First-principles data

Task: estimate the ωB97M-V//ωB97X-D3(BJ) result for loss of SH⁺ from gaseous LaCl2(SH)⁺ to leave neutral LaCl2 (remark: not checked against measurements).
Answer: dissociation energy D_0 5.49 eV

Task: estimate the ωB97M-V//ωB97X-D3(BJ) result for the gas-phase dissociation HF⁺ → F⁺ + H (remark: not checked against measurements).
Answer: dissociation energy D_0 7.31 eV

Task: estimate the ωB97M-V//ωB97X-D3(BJ) result for the gas-phase dissociation SiH3(iPr-amd)⁻ → SiH3 + iPr-amd⁻ (iPr-amd: N,N'-diisopropylacetamidinato) (remark: not checked against measurements; the ion is at best metastable; a dipole-bound anion wouldn't show in this basis).
Answer: dissociation energy D_0 1.29 eV

Task: estimate the ωB97M-V//ωB97X-D3(BJ) result for the gas-phase dissociation InMe(OAc)⁻ → InMe⁻ + OAc (remark: not checked against measurements).
Answer: dissociation energy D_0 4.64 eV

Task: estimate the ωB97M-V//ωB97X-D3(BJ) result for the gas-phase dissociation MoCl3(NH2)⁻ → MoCl2(NH2) + Cl⁻ (remark: not checked against measurements).
Answer: dissociation energy D_0 2.23 eV

Q: What does ωB97M-V//ωB97X-D3(BJ) give for the gas-phase dissociation AcOtBu⁺ → (CH3)3COC(O)CH2⁺ (rearranged) + H (parent molecule: tert-butyl acetate) (remark: not checked against measurements)?
A: The dissociation energy D_0 is 2.48 eV.

Q: What does ωB97M-V//ωB97X-D3(BJ) give for loss of OH⁺ from gaseous TiF3(OH)⁺ to leave neutral TiF3 (remark: not checked against measurements)?
A: The dissociation energy D_0 is 5.34 eV.

Task: estimate the ωB97M-V//ωB97X-D3(BJ) result for the gas-phase dissociation SiMe2(SiMe3)⁻ → SiMe2 + SiMe3⁻ (remark: not checked against measurements).
Answer: dissociation energy D_0 2.53 eV

Q: What does ωB97M-V//ωB97X-D3(BJ) give for the gas-phase dissociation GeBr3I⁻ → GeBr3⁻ + I (remark: not checked against measurements)?
A: The dissociation energy D_0 is 0.87 eV.

Q: What does ωB97M-V//ωB97X-D3(BJ) give for the gas-phase dissociation MoCl4(OiPr)⁺ → MoCl3(OiPr)⁺ + Cl (remark: not checked against measurements; far from the other functionals; the ion is at best metastable)?
A: The dissociation energy D_0 is 1.55 eV.

Q: What does ωB97M-V//ωB97X-D3(BJ) give for the reaction SbHF⁺(g) → SbH⁺(g) + F(g) (remark: not checked against measurements)?
A: The dissociation energy D_0 is 4.12 eV.

Q: What does ωB97M-V//ωB97X-D3(BJ) give for the gas-phase dissociation GePhCl3⁺ → GeCl3⁺ + Ph (remark: not checked against measurements)?
A: The dissociation energy D_0 is 2.80 eV.

Task: estimate the ωB97M-V//ωB97X-D3(BJ) result for the gas-phase dissociation InEt2⁺ → InEt⁺ + C2H5 (remark: not checked against measurements).
Answer: dissociation energy D_0 2.20 eV

Q: What does ωB97M-V//ωB97X-D3(BJ) give for the gas-phase dissociation AlH2(nPr)⁺ → AlH2 + nPr⁺ (rearranged) (remark: not checked against measurements)?
A: The dissociation energy D_0 is 1.73 eV.

Task: estimate the ωB97M-V//ωB97X-D3(BJ) result for the reaction NbCl5(CO)⁺(g) → NbCl4(CO)⁺(g) + Cl(g) (remark: not checked against measurements).
Answer: dissociation energy D_0 0.62 eV

Task: estimate the ωB97M-V//ωB97X-D3(BJ) result for the gas-phase dissociation Se(OH)(OiPr)⁻ → Se(OH) + OiPr⁻ (remark: not checked against measurements).
Answer: dissociation energy D_0 1.46 eV